Computed values

Task: estimate the DFT (PBEsol) result for orthorhombic K1 Na2 P1 (Pmmn).
Answer: shear modulus (Hill average) 10.78 GPa, Young's modulus (Hill average) 26.80 GPa, Poisson's ratio (Hill average) 0.243, longitudinal speed of sound in a polycrystal 4.260 km/s and transverse speed of sound in a polycrystal 2.483 km/s

Task: estimate the DFT (PBEsol) result for tetragonal Mo1 Ru2 Sc3 (P4/mmm).
Answer: elastic constant C33 171.8 GPa, elastic constant C44 51.82 GPa, Poisson's ratio (Hill average) 0.356, longitudinal speed of sound in a polycrystal 5.246 km/s, transverse speed of sound in a polycrystal 2.480 km/s and elastic Debye temperature 326.1 K